r2SCAN+rVV10 predicts that ZrCl4 adsorbate on Si(111) with a complete Si–OH termination layer (adsorbed as the whole molecule, 0.87 per square nanometre) (remark: not checked against measurements; an idealized termination; at best metastable, as a reacted form is lower in r2SCAN+rVV10) has a ΔE_ads (negative means binding) of -1.14 eV.

r2SCAN+rVV10//rev-vdW-DF2 gives AlH3(N(CH3)3) adsorbed on Rh(111) precovered with 2.5 Me-amd per nm² (1.57 nm² cell, Me-amd: N,N'-dimethylacetamidinate) (remark: the same calculation in rev-vdW-DF2 missed its lab check on clean surfaces; it may split as it lands; the slab's lower magnetic state isn't used) a binding energy to the surface (negative if bound) of -3.80 eV.

ωB97M-V//r2SCAN+rVV10 gives atomic N on AlN(0001) with OH on 75% and H2O on 25% of the top Al atoms (1.00/nm² coverage) (remark: not checked against measurements; the slab has an unscreened polarization field; the surface is metastable, as it has a lower form; at best metastable, as a reacted form is lower in r2SCAN+rVV10) a ΔE_ads (negative means binding) of -0.07 eV and an Ead referenced to 0.5 N2 of 4.94 eV.

RPBE//rev-vdW-DF2 gives atomic Cl adsorbed on Al/Rh-terminated RhAl(110) precovered with 6.9 Cl per nm² (1.01 nm² of surface per periodic cell) (remark: the same calculation in rev-vdW-DF2 missed its lab check on clean surfaces) a binding energy to the surface (negative if bound) of -2.56 eV and a change in E_ads with respect to the pristine surface (positive = less strongly bound) of 0.45 eV.

RPBE//rev-vdW-DF2 predicts that CH3CH(CH3)OH adsorbed on Ir(111) precovered with 3.1 acac per nm² (1.61 nm² cell, acac: acetylacetonate) (remark: the same calculation in rev-vdW-DF2 missed its lab check on clean surfaces; the layer has a lower arrangement that the search missed; the search may have missed a lower arrangement of the layer) has a binding energy to the surface (negative if bound) of 1.37 eV.

optB88-vdW//rev-vdW-DF2 gives Ru(acac)3 adsorbed on Al-terminated RuAl(100) precovered with 22.3 Ru per nm² (1.61 nm² cell, acac: acetylacetonate) (remark: the same calculation in rev-vdW-DF2 missed its lab check on clean surfaces; the search may have missed a lower arrangement of the layer) a binding energy to the surface (negative if bound) of -7.18 eV.

RPBE//rev-vdW-DF2 gives Si2H6(ads) on (Co,Si)-terminated CoSi(100) with CO(ads) already present at 3.4 nm⁻² (1.17 nm² of surface per periodic cell) (remark: the same calculation in rev-vdW-DF2 missed its lab check on clean surfaces; it may split as it lands) a binding energy to the surface (negative if bound) of -1.27 eV.

rev-vdW-DF2 gives HCOOH coadsorbed with acac on Mo(321) (acac preadsorbed at 1.8 nm⁻²) (1.67 nm² cell, acac: acetylacetonate) (remark: this method missed its lab check on clean surfaces; the layer has a lower arrangement that the search missed) a binding energy to the surface (negative if bound) of -1.76 eV.

r2SCAN+rVV10//rev-vdW-DF2 predicts that CH3CH2OH on PF3-precovered Ru(0001) (2.9 PF3/nm²) (1.02 nm² of surface per periodic cell) (remark: the same calculation in rev-vdW-DF2 missed its lab check on clean surfaces) has a binding energy to the surface (negative if bound) of -1.19 eV and a change in E_ads with respect to the pristine surface (positive = less strongly bound) of -0.18 eV.